Calculated properties

monoclinic P21/c Hf0.75Zr0.25O2 doped with 3.12% Ge on the cation sites, zero pressure, one Hf23Zr8GeO64 SQS
functional: HSE06 hybrid DFT
remark: not checked against measurements
shortest cell edge in the pseudocubic setting: 5.124 Å
middle pseudocubic lattice parameter: 5.156 Å
longest pseudocubic lattice parameter: 5.321 Å

tetragonal (P42/nmc) HfO2 with K on 6.25% of the cation sites and compensating vacancies on 4.69% of the O sites, stress-free, one quasi-random Hf30K2O61 cell
functional: r2SCAN+rVV10
remark: not checked against measurements; the tetragonal cell is distorted, and is tetragonal only on average
shortest cell edge in the pseudocubic setting: 5.096 Å
middle pseudocubic lattice parameter: 5.100 Å
longest pseudocubic lattice parameter: 5.141 Å

non-polar Pbcn phase of Hf0.5Zr0.5O2 with 6.25% of the cations replaced by Zn and 6.25% by W, zero pressure, one Hf14Zr14Zn2W2O64 SQS
functional: r2SCAN+rVV10
remark: not checked against measurements
shortest cell edge in the pseudocubic setting: 4.929 Å
middle pseudocubic lattice parameter: 5.180 Å
longest pseudocubic lattice parameter: 5.670 Å

non-polar Pbcn phase of HfO2 with 3.12% of the cations replaced by Ba and 3.12% by Mo, zero pressure, one Hf30BaMoO64 SQS
functional: r2SCAN meta-GGA
remark: not checked against measurements
shortest cell edge in the pseudocubic setting: 4.923 Å
middle pseudocubic lattice parameter: 5.233 Å
longest pseudocubic lattice parameter: 5.749 Å